r2SCAN meta-GGA predicts that erbium on the tin site in ordered inverse spinel Zn2SnO4 (#91) has a nearest-neighbour Er–O distance, charge state +1 of 2.14 Å, an Er dopant offset from the lattice site at q = +1 of 0.29 Å, a nearest-neighbour Er–O distance, charge state 0 of 2.13 Å, an Er dopant offset from the lattice site at q = 0 of 0.08 Å, a nearest-neighbour Er–O distance, charge state -1 of 2.15 Å and an Er dopant offset from the lattice site at q = -1 of 0.10 Å.